According to r2SCAN, hexagonal Ni3Zn4 [P6_3/m] has an energy of formation of -0.17 eV per atom.

According to r2SCAN, a neutral vacancy on the Ti sublattice in tetragonal TiFe2Al5 [I4/mmm] (Ti-rich) has a defect formation energy of 2.00 eV.

According to r2SCAN+rVV10, Sc2Co3Si [P63/mmc] has a largest atomic moment of 1.42 μB, a magnetisation of 0.00 T, a size of the spin polarisation at Fermi level of 0.00 % and a lead of parallel spins over the best other order of -8 meV per magnetic atom.

At the a fit to the RPA's screening (on r2SCAN's bands) level, AgAuO2 [P21/c] shows an inverse range of the screening of 1.37 Å⁻¹.

According to HSE06, trigonal AlSiSe3 [P-31m] has a computed band gap of 2.61 eV.

According to r2SCAN, the (104) surface of ScNi2Si2 [I4/mmm] (no spin) has a surface energy of 1.76 J/m².

At the r2SCAN level, cubic NbSi [Fm-3m] shows a net moment of 0.00 μB per atom.

According to r2SCAN+rVV10, TiBi [P4/nmm] has an energy of formation of -0.23 eV per atom.

At the HSE06 level, InAl2N3 [Cmc21] shows an energy of formation of -0.97 eV per atom.

According to r2SCAN+U, tetragonal LiBa4CuO4(CO3)2 [I-42m] has a net moment of 0.00 μB per atom.

At the r2SCAN level, the (10-14) surface of Ti2CN [R-3m] (remark: on (10−14), O next to Ti, H to C) shows an energy of H2O's fragments side by side in r2SCAN of -0.61 eV.

According to r2SCAN, the (101) surface of BaAu2Zn3 [C2/m] has a work function of 3.30 eV.